Calculations on Bi4O5F2 (space group P-1) with r2SCAN shifted to the HSE06 gap+SOC yield a n (λ = 589 nm, E at 32° to a) of 2.19, a refractive index for 589 nm light polarised at an angle of 56° to the b-axis of 2.32 and a n at 589 nm along the indicatrix axis 17° from the crystallographic c axis of 2.42.